First-principles data

Compound & Case & Functional & Remark & Thermochemical threshold energy at 0 K [eV] \\
\hline
dissociative attachment process e + LaCl$_{3}$(OH$_{2}$) → Cl⁻ + LaCl$_{2}$(OH$_{2}$) in the gas phase & - & CCSD(T)//ωB97X-D3(BJ) & not checked against measurements & 1.94 \\
electron-induced dipolar dissociation of gaseous SbO$_{2}$(OH) into O⁻ and SbO(OH)⁺ & - & ωB97M-V//ωB97X-D3(BJ) & not checked against measurements; unsure, as CCSD(T) disagrees & 10.29 \\
dissociative ionization of gaseous RuCl3(NH2) to RuCl3⁺ + NH2 + 2e⁻ by electron impact & - & CCSD(T)//ωB97X-D3(BJ) & not checked against measurements; some of this molecule's thresholds have a large triples correction & 12.05 \\
the gas-phase dissociative electron attachment e⁻ + InH3(py) → InH3⁻ + pyridine & py: pyridine & B2GP-PLYP-D3(BJ)//ωB97X-D3(BJ) & not checked against measurements & 0.40 \\
the gas-phase ion-pair formation e⁻ + SiMe2(vinyl) → SiMe(vinyl)⁺ + CH3⁻ + e⁻ & - & CCSD(T)//ωB97X-D3(BJ) & not checked against measurements & 10.34 \\
electron-induced dipolar dissociation of gaseous GaH$_{2}$Cl into Cl⁻ and GaH$_{2}$⁺ & - & CCSD(T)//ωB97X-D3(BJ) & not checked against measurements & 8.04 \\
gas-phase dissociative electron attachment e⁻ + BF3(NHMe2) → BF2(NHMe2)⁻ (as loosely held pieces) + F & - & B2GP-PLYP-D3(BJ)//ωB97X-D3(BJ) & not checked against measurements & 6.97 \\
capture of a free electron by vapor-phase C$_{2}$F$_{5}$ with dissociation to CF$_{3}$⁻ + CF$_{2}$ & parent molecule: pentafluoroethyl radical & CCSD(T)//ωB97X-D3(BJ) & not checked against measurements & 0.61 \\